DFT results

Compound	Symmetry	System	Theory	Mean density of states in a window of roughly ±0.2 eV centred on EF [states/eV per atom]
HfAuCu4	F-43m	at 2 GPa	MS-B86bl	0.511